Computed values

Au2CoPdSn4 (space group No. 12) by MACE-MPA-0 (machine-learned potential) → formation energy -0.2 eV/atom
BaSr (space group No. 227) by MS1 (remark: doubtful: it includes the strain energy of another functional's geometry) → formation energy 0.0 eV/atom
orthorhombic GeMnNi by DFT-HSE06 (remark: doubtful: it includes the strain energy of another functional's geometry) → formation energy -0.3 eV/atom
CuY3 (space group No. 123) by DFT-PBEsol → formation energy -0.1 eV/atom
Cr4Ni (space group Fmmm) by N12 (remark: doubtful: it includes the strain energy of another functional's geometry) → formation energy 0.0 eV/atom
AlCo6Mg3Si2 (space group No. 71) by r2SCAN+rVV10 → formation energy -0.2 eV/atom
HfAgZn (space group P-62m) by DFT-PBEsol → formation energy -0.1 eV/atom
C2MoU (space group No. 62) by DFT-HSE06 (remark: doubtful: it includes the strain energy of another functional's geometry) → formation energy -0.4 eV/atom
Ag2SnTe3 (space group No. 9) by DFT-PBEsol → formation energy -0.1 eV/atom
WMo2Ge6 (space group Fmmm) by MACE-MPA-0 (machine-learned potential) → formation energy -0.1 eV/atom
MoTa (space group No. 12) by MS0 (remark: doubtful: it includes the strain energy of another functional's geometry) → formation energy -0.2 eV/atom
Ag5Lu (space group No. 12) by r2SCAN+D3(BJ)+SOC (remark: doubtful: it includes the strain energy of another functional's geometry) → formation energy -0.1 eV/atom
Cu2PrSn2 (space group No. 129) by MACE-MPA-0 (machine-learned potential) → formation energy -0.4 eV/atom
AlGaSSe (space group No. 156) by DFT (LDA) → formation energy -0.8 eV/atom
Ga2NbO10Sr2Ta (space group No. 2) by DFT (LDA) (remark: doubtful: it includes the strain energy of another functional's geometry) → formation energy -2.9 eV/atom
Nb6InGa (space group Pm-3) by MS-B86bl → formation energy -0.1 eV/atom
Cd6S3Se2Te5Zn4 (space group No. 6) by DFT-PBEsol → formation energy -0.5 eV/atom
Mg2O8SrV2 (space group No. 160) by DFT-PBEsol → formation energy -2.6 eV/atom
Pt3S5Se5Ti2 (space group No. 8), two-dimensional crystal, 1L nanosheet by rVV10 → formation energy -0.6 eV/atom
Ni3C (space group P6322) by PET-OMat-S (machine-learned potential) → formation energy 0.0 eV/atom [experimental value: Ni3C (R-3c): formation enthalpy = 9 kcal/mol (298 K, approximate)]
ZrNbSn (space group I4/mmm) by DFT-HSE06 (remark: doubtful: it includes the strain energy of another functional's geometry) → formation energy -0.5 eV/atom
Ba4SSi2Te7 (space group No. 6) by SCAN (remark: doubtful: it includes the strain energy of another functional's geometry) → formation energy -1.3 eV/atom
Au2In6Pd (space group No. 71) by DFT-r2SCAN → formation energy -0.4 eV/atom
S3TeZn4 (space group No. 215) by optB88-vdW → formation energy -0.8 eV/atom
Ti10AlGa (space group C2/m) by OFR2 (remark: doubtful: it includes the strain energy of another functional's geometry) → formation energy -0.2 eV/atom
CGe8Sn (space group No. 160) by SOGGA (remark: doubtful: it includes the strain energy of another functional's geometry) → formation energy 0.3 eV/atom
CHf2Zn (space group No. 63) by PET-MAD-S 1.6 (machine-learned potential) → formation energy -0.7 eV/atom
Ca2MnBiO6 (space group C2/m) by AM05 (remark: doubtful: it includes the strain energy of another functional's geometry) → formation energy -2.0 eV/atom
Al3BNP3 (space group No. 8) by DFT-r2SCAN → formation energy -0.5 eV/atom
Ag3Mg4Rh2 (space group No. 164) by PET-OMAD-S (machine-learned potential) → formation energy -0.3 eV/atom
BPt4 (space group No. 166) by r2SCAN+SOC (remark: doubtful: it includes the strain energy of another functional's geometry) → formation energy -0.1 eV/atom
Ca2CuMg2Se5 (space group No. 44) by revTPSS (remark: doubtful: it includes the strain energy of another functional's geometry) → formation energy -1.3 eV/atom